Computed values

[r2SCAN meta-GGA] YSrLiH4F2 in I4mm (remark: or more): electron mass in the heaviest direction = 50 mₑ
[r2SCAN meta-GGA] BiTa3O10 in Pmm2 (remark: or more): electron mass in the heaviest direction = 50 mₑ, hole mass in the heaviest direction = 50 mₑ
[r2SCAN meta-GGA] AgSr3HBrF3 in Imm2 (remark: or more): electron mass in the heaviest direction = 50 mₑ, hole mass in the heaviest direction = 50 mₑ